1. polar o-Hf₀.₇₅Zr₀.₂₅O₂ with 6.25% of the cations replaced by La and 1.56% of the O sites left vacant as compensation, stress-free, one quasi-random Hf23Zr7La2O63 cell, single domain, axis 1 the long one and 3 along the polarization as counted from fluorite: DFT-PBEsol (remark: not checked against measurements) piezoelectric constant e33 -1.41 C/m², piezoelectric constant e31 -1.50 C/m², piezoelectric constant e32 -1.52 C/m², piezoelectric constant e15 -0.27 C/m², piezoelectric constant e24 0.65 C/m²